C5N4 (R3c), +4.5% shear strain between [1-100] and [11-20]; DD-RSH-CAM; calculated band gap 10.18 eV
Tl4O5Te (I4/m); SevenNet-l3i5 (machine-learned potential); volume 20.8 Å³ per atom
MgBe2Zn3Te6 (P3m1); SevenNet-l3i5 (machine-learned potential); volume 28.3 Å³ per atom
Ag2CdGeSSe3 (Aem2); r2SCAN; calculated band gap 0.38 eV
SeTeV (P-3m1); rev-vdW-DF2; formation energy -0.48 eV per atom
GeMn2Ni4Si (P4/mmm); MS0 (remark: doubtful: it includes the strain energy of another functional's geometry); formation energy -0.36 eV per atom
β-YDS; PBEsol; elastic Debye temperature 545.3 K
Fe4Pt (I4/m), spins up-up-down; AM05; largest spin moment on one atom 2.539 μB; energy relative to the parallel start 250.3 meV per Fe atom